Task: estimate the HISS result for a germanium-for-indium substitution in Bi$_{5}$InLa$_{2}$ in Cmmm (sublattice concentration 1/4).
Answer: DOS within ~0.4 eV of E$_{F}$ 0.450 states/eV per atom

Task: estimate the r²SCAN result for AlLa$_{3}$Zn$_{2}$ in P4/mmm.
Answer: unit-cell edge length a 3.730 angstrom, lattice parameter c 11.59 angstrom, calculated density 5.919 g/cm3, mean nearest-neighbour distance 3.258 angstrom and shortest interatomic distance d$_{min}$ 3.233 angstrom

Task: estimate the GGA-PBEsol result for CuPSr in P$\bar{6}$m2.
Answer: DOS within ~0.2 eV of E$_{F}$ 0.266 states/eV per atom, Fermi velocity averaged over the Fermi surface 3.407 10⁵ m/s, G$_{Hill}$ 48.94 GPa, polycrystalline Young's modulus (Hill) 120.5 GPa, c$_{11}$ 165.6 GPa and c$_{12}$ 48.65 GPa

Task: estimate the mTASK result for a (10-10) film of MgCd2S3 (about 10 Å thick ({211} on the underlying cubic axes), with Hg for the outermost Cd).
Answer: CBM depth below vacuum 4.24 eV